Computed values

ordered ZrSe1.5Te0.5 (C2/m), neutral Te vacancy (V_Te), 36 atoms per supercell / DFT (LDA) / theoretical largest gap near E_F: 0.320 eV / theoretical energy gap between occupied and unoccupied states: 0.000 eV
Co7Ta (Fm-3m), neutral Co antisite on the Ta site (Co_Ta), 32 atoms per supercell / DFT (r2SCAN) / mean outward relaxation of the nearest neighbours around the defect: -0.065 Å / maximum host-atom displacement: 0.065 Å